Simulation summary

a learned potential, on a structure that the potential relaxed and DFT didn't predicts that Y₂InAs (#63) has a volume by a learned potential, on a structure that it relaxed and DFT didn't of 25.81 Å³ per atom, a formation energy by a learned potential, on a structure that it relaxed and DFT didn't of -1.143 eV per atom and an energy above rivals by a learned potential, on a structure that it relaxed and DFT didn't of 40 meV per atom. DFT (PBE) gives Cs₂MnSnS₄ (#82) an energy of formation of -0.86 eV per atom. the free ion's multiplets gives Eu2Hf2O5S2 (I4/mmm) a free f ion's effective moment at 300 K of 3.1 μB. r2SCAN meta-GGA predicts that AcScO₃ (#62) has a net moment of 0.00 μB per atom. HSE06 hybrid DFT gives RuTeSe (P213) a calculated least direct gap of 1.37 eV. PBE force theorem gives CuPdF₄ (#12) (transition: Curie) a Curie-Weiss temperature by the force theorem of -241 K. r2SCAN meta-GGA gives Pb₄SeBr₆ (#44) a net moment of 0.00 μB per atom. r2SCAN+U predicts that nickel(III) phosphate (#63) has a density of 4.03 g/cm³ and a states at Fermi level of 0.39 per eV per atom. r2SCAN meta-GGA predicts that U₂RuC₂ (#139) has an energy given off in reacting with ice of 2.96 eV per molecule. r2SCAN meta-GGA predicts that Li₃Cr₂O₅ (#5) has a density of 4.04 g/cm³, an energy above competing phases of 20 meV/atom and a cohesive energy of 4.91 eV/atom. HSE06 hybrid DFT predicts that Na₃CuSeCl₂ (#129) has a calculated least direct gap of 1.85 eV. r2SCAN meta-GGA predicts that Rb3RuO4 (P-1) has a largest atomic moment of 1.34 μB, a magnetisation of 0.00 T and a lead of parallel spins over the best other order of -50 meV per magnetic atom. DFT (PBE) predicts that betaII-lithium iron orthosilicate has a net moment of 0.00 μB per atom. r2SCAN meta-GGA gives Fe₂Rh₃ (#139) an energy of formation of -0.18 eV per atom. evGW0 gives Li₂Pt₃S₄ (#14) a calculated band gap of 1.80 eV. r2SCAN meta-GGA gives Rh₂InPb (#225) a calculated band gap of 0.00 eV.